Computed values

gaseous MoO3
functional: PBE0-D3(BJ)
Mo-O bond length (central atom to ligand): 1.690 angstrom
central Mo atomic charge from intrinsic atomic orbitals: 1.71 e
central-atom Mo charge from Bader charge analysis: 2.53 e

the gas-phase dissociation NH2I → NHI + H
functional: CCSD(T)//ωB97X-D3(BJ)
remark: not checked against measurements
dissociation energy at 0 K: 4.01 eV